We ran transition-state theory on rev-vdW-DF2//r2SCAN+rVV10 (no better than guessing on published processes) on the initial uptake of bis(cyclopentadienyl)ruthenium after the inhibitor butanal (100 Pa; a layer with a one-molecule gap in each cell wherever it stays) on bare TiN(100) versus amorphous SiO$_2$ with 4.1 OH per nm² (10 Pa precursor partial pressure) (remark: this method missed its lab check on sticking probabilities; first steps on ideal surfaces, not a film's selectivity; one patch of a glass that a learned potential made; the limits are for a further step that takes 1 s or no time; the slab has a lower form; this approach missed its lab check on selectivity; uptake on TiN(100) is rough) and found that its lower limit of log10 of the uptake rate on TiN(100) over that on SiO2 (150 °C) is -23.3, its lower limit of log10 of the uptake rate on TiN(100) over that on SiO2 (250 °C) is -19.7, its lower limit of log10 of the uptake rate on TiN(100) over that on SiO2 (350 °C) is -18.4, its upper limit of log10 of the uptake rate on TiN(100) over that on SiO2 (150 °C) is -19.6, its upper limit of log10 of the uptake rate on TiN(100) over that on SiO2 (250 °C) is -16.5 and its upper limit of log10 of the uptake rate on TiN(100) over that on SiO2 (350 °C) is -14.5.